Calculated properties

## zinc-blende AlAs, substitutional O on the As site complexed with substitutional O on the As site, +2 charge state, C_2v configuration
RPBE at r²SCAN's lattice results
remark: further local modes may be missing
⟨d(O–Al)⟩ (other O of the defect pair, 3 neighbors, 64-site cell, 1 k-point): 1.935 angstrom
mean separation of one of the defect's two oxygen atoms from 3 neighbouring aluminum atoms in a cell of 64 lattice sites sampled at one k-point: 1.935 angstrom